First-principles data

amorphous In-Ga-Zn oxide (In:Ga:Zn = 2:1:1), Zn atom (bonded to 4 O; 3.45 Å from the defect) at interstitial H (charge -1; as H on metal; nearest metals In at 1.8 Å, Ga at 2.4 Å, In at 2.6 Å, In at 3.2 Å and Zn at 3.4 Å) by DFT-r2SCAN (remark: not checked against measurements; a learned potential made the glass; usually not the lowest form at this charge; includes a lasting rearrangement of the glass; without the cell's charged background, about 0.2 eV higher per unit of positive charge; with the core hole its sign may differ) -> Zn 1s binding energy shift in the initial-state approximation, relative to the Zn mean in the pristine film 0.05 eV, Zn 1s binding energy shift in the initial-state approximation, relative to the same atom without the defect -0.03 eV